Simulation summary

InPtSc (P-62m) / phonons alone in r²SCAN, at 300 K / electron λ_mfp (300 K, r2SCAN) 3.9 nm
Hf2TaSi2 (P4/mbm) / phonons alone in r²SCAN, at 300 K / electron λ_mfp (300 K, r2SCAN) 13.3 nm
BiBa3O (Pm-3m) / phonons alone in r²SCAN, at 300 K / electron λ_mfp (300 K, r2SCAN) 5.5 nm
Al3Ag2Ca (P6/mmm) / phonons alone in r²SCAN, at 300 K / electron λ_mfp (300 K, r2SCAN) 16.1 nm
PtTi2N (Cmcm) / phonons alone in r²SCAN, at 300 K / electron λ_mfp (300 K, r2SCAN) 5.3 nm
MoGeSi (P4/nmm) / phonons alone in r²SCAN, at 300 K / electron λ_mfp (300 K, r2SCAN) 31.7 nm
Zr2BBr2 (R-3m) / phonons alone in r²SCAN, at 300 K / electron λ_mfp (300 K, r2SCAN) 8.0 nm
Lu5Ge4 (Cmce) / phonons alone in r²SCAN, at 300 K / electron λ_mfp (300 K, r2SCAN) 5.2 nm
ordered Hf0.25Zr0.75C (Pm-3m) / phonons alone in r²SCAN, at 300 K / electron λ_mfp (300 K, r2SCAN) 23.0 nm
monoclinic Nb6C5 (C2/m) / phonons alone in r²SCAN, at 300 K / electron λ_mfp (300 K, r2SCAN) 5.6 nm
Al9Ni4Ho11 (Cmmm) / phonons alone in r²SCAN, at 300 K / electron λ_mfp (300 K, r2SCAN) 5.2 nm
Ru2B3 (P63/mmc) / phonons alone in r²SCAN, at 300 K / electron λ_mfp (300 K, r2SCAN) 30.7 nm
Ni3Er4Si (Pmm2) / phonons alone in r²SCAN, at 300 K / electron λ_mfp (300 K, r2SCAN) 4.7 nm
Sn3Zr5O (P63/mcm) / phonons alone in r²SCAN, at 300 K / electron λ_mfp (300 K, r2SCAN) 3.8 nm
TaZr5C6 (C2/m) / phonons alone in r²SCAN, at 300 K / electron λ_mfp (300 K, r2SCAN) 11.1 nm
kotulskite (palladium monotelluride) / phonons alone in r²SCAN, at 300 K / electron λ_mfp (300 K, r2SCAN) 4.4 nm